vacuum-separated ZrO<sub>2</sub> (001) slab containing 3 cation layers and constructed from the monoclinic structure (space group P21/c), pristine surface
functional: r²SCAN+rVV10
remark: not checked against measurements; it may have no barrier to the lower form; only metastable
surface energy (mean of both faces): 2.02 J/m²
energy relative to the bulk monoclinic (P21/c) phase: 1126.3 meV per cation
energy above the lowest structure found for this film: 161 meV per cation
magnitude of the difference between its faces' vacuum levels: 0.23 eV

dissociation of WF<sub>2</sub>Cl<sub>2</sub> into WF<sub>2</sub>Cl and Cl in the gas phase
functional: PBE0-D3(BJ)//ωB97X-D3(BJ)
remark: not checked against measurements
bond dissociation energy at 0 K: 3.72 eV

amorphous InGaZnO<sub>4</sub>, O atom (bonded to 1 Ga and 2 Zn; 4.00 Å from the defect) at an O vacancy holding one H (charge -1; as H on metal; the missing O was bonded to 1 Ga and 2 Zn; nearest metals Ga at 1.7 Å, Zn at 1.9 Å, Zn at 2.1 Å, Ga at 3.2 Å and Ga at 3.6 Å)
functional: r²SCAN
remark: such values missed their lab check; a learned potential made the glass; it may ionize in a larger cell; metals trap two of the electrons, and in HSE06 such forms are almost never as stable as charge +1
quadrupole coupling C_Q of ¹⁷O: 5.36 MHz
field-gradient asymmetry η: 0.39

Cr–Nb pair (neutral atoms, isolated), lowest-lying electronic state obtained
functional: scalar-relativistic r²SCAN
highest occupied orbital energy (2 Å apart): -4.29 eV

dried amorphous SiO2, with strained, exposed Si and 1.4 free OH per nm², C atom (in C6H16HfN2; bonded to 3 H and N; C-N 1.44 Å) of reacted Hf(NEtMe)4 (split into C6H16HfN2 (on O and Si) and 2 × C3H8N (on Si)), coverage 0.69 per nm²
functional: r²SCAN+rVV10
remark: one small patch, and a learned potential made the glass; the surface is metastable, as it has a lower form; other products may be lower
shortest bond length C-H: 1.09 Å
longest bond length C-H: 1.10 Å
height above the adsorbate-free surface's top heavy atom: 3.3 Å

reaction CoCp2* + H* → Co(Cp)* + CpH* on Al/Co-terminated CoAl(110)
functional: harmonic transition-state theory on RPBE//rev-vdW-DF2
remark: may include the slab's own magnetism; the path may rise further; a lower path, on which other bonds change too, may exist; only an estimate, as no saddle converged
log10 of the backward rate constant in s⁻¹ (300 °C, per site at unit coverages): -8.2

HfZrO4 (space group Pc), C on O's site, polar orthorhombic phase, Hf and Zr in alternate (001) planes, charge -1, spin 1/2, on the O site with 2 Hf and 2 Zr at a mean 2.19 Å, about C1 symmetry, nucleus: Zr with 6 O at 2.04 to 2.32 Å and 1 C at 2.19 Å, 2.19 Å from the atom with the most spin
functional: HSE
remark: this charge is never the stable one
quadrupole coupling eQVzz/h of ⁹¹Zr: -19.7 MHz
field-gradient asymmetry η: 0.69
net spin on the atom (in its Voronoi cell): 0.069 electrons
net s spin on the atom (in its PAW sphere): 0.010 electrons
net p spin on the atom (in its PAW sphere): 0.004 electrons
net d spin on the atom (in its PAW sphere): 0.047 electrons

Si(100)-(2×1) passivated with one H per dimer atom (two per dimer), etch step (*Si)2(*SiH)SiH + H2O(g) → (*Si)(*SiH)SiH(OH) + *SiH (H2O breaking the Si-Si back bond), cell area 1.18 nm²
functional: transition-state theory on HSE06-D3(BJ)//r²SCAN+rVV10
remark: r2SCAN+rVV10 missed its lab check on barriers
log10 of the rate of crossing the barrier in s⁻¹ (from the gas at 1 Torr, per free site, 25 °C): -20.2
log10 of the rate of crossing the barrier in s⁻¹ (from the gas at 1 Torr, per free site, 250 °C): -10.5
log10 of the rate of crossing the barrier in s⁻¹ (from the gas at 1 Torr, per free site, 600 °C): -5.2
log10 of the rate constant of crossing the barrier in s⁻¹ (from the adsorbed state, 25 °C): -14.2
log10 of the rate constant of crossing the barrier in s⁻¹ (from the adsorbed state, 250 °C): -3.5

amorphous In-Zn oxide (In:Zn = 1:1), O atom (bonded to 3 In and 1 Zn; 2.43 Å from the defect) at an O vacancy holding two H (charge +2; as one H on metal and a hydroxyl; the missing O was bonded to 4 In; nearest metals In at 2.0 Å, In at 2.1 Å, In at 2.4 Å, In at 2.6 Å and In at 3.5 Å)
functional: r²SCAN
remark: not checked against measurements; a learned potential made the glass; without the cell's charged background, about 0.2 eV higher per unit of positive charge; with the core hole its sign may differ
initial-state O 1s binding-energy shift (relative to its element's mean in the defect-free film): 0.24 eV
initial-state O 1s binding-energy shift (relative to the same atom without the defect): 0.75 eV

tetragonal polymorph of Hf<sub>0.5</sub>Zr<sub>0.5</sub>O<sub>2</sub> (P42/nmc) with tellurium replacing 12.5% of the host cations, fully relaxed, single Hf<sub>14</sub>Zr<sub>14</sub>Te<sub>4</sub>O<sub>64</sub> SQS
functional: r²SCAN+rVV10
remark: the tetragonal cell is distorted, and is tetragonal only on average
volume per cation site: 34.39 Å³

the gas-phase silylation NbI5 + SiH4 → Nb(SiH3)I4 + HI
functional: transition-state theory with Eckart tunneling on ωB97M-V//ωB97X-D3(BJ)
remark: not checked against measurements
log10 of the reaction probability per collision (100 °C, high-pressure limit): -16.8
log10 of the reaction probability per collision (200 °C, high-pressure limit): -14.1
log10 of the reaction probability per collision (300 °C, high-pressure limit): -12.4
log10 of the reaction probability per collision (400 °C, high-pressure limit): -11.1

gaseous ZnHI, name: hydridoiodozinc
functional: binary-encounter-Bethe (BEB) theory on Hartree-Fock orbitals with an ωB97M-V threshold
remark: not checked against measurements
total electron-impact ionization cross section at 70 eV: 8.60 Å²
total electron-impact ionization cross section at 100 eV: 8.01 Å²
total electron-impact ionization cross section at 200 eV: 6.17 Å²
total electron-impact ionization cross section at 500 eV: 3.72 Å²
total electron-impact ionization cross section at 1000 eV: 2.33 Å²